## H$_{2}$* → 2 H* on NH-precovered Ru(0001) (9.8 NH/nm²), supercell area of 1.02 nm²
r2SCAN+rVV10//rev-vdW-DF2 results
remark: the same calculation in rev-vdW-DF2 missed its lab check on clean surfaces' barriers; the layer rearranges into a higher form than its reference, and a lower one may exist; getting through the layer probably has a higher barrier; it binds differently on the clean surface; the top lies below the separated reactants or products
transition-state energy relative to that on the clean surface, both referenced to the gas phase: 0.49 eV

## reaction Rh(EtCp)(cod)* + O* → Rh(cyclo[C(CHCH3)CHCHCHCH])(cod)* + OH* on Rh(211) precovered with 7.9 O per nm², 1.78 nm² cell, cod: 1,5-cyclooctadiene
r2SCAN+rVV10//rev-vdW-DF2 results
remark: the same calculation in rev-vdW-DF2 missed its lab check on clean surfaces' barriers; the layer rearranges into a higher form than its reference, and a lower one may exist; the slab's lower magnetic state isn't used; it binds differently on the clean surface; the clean surface's cell may differ in width
transition-state energy relative to that on the clean surface, both referenced to the gas phase: 2.59 eV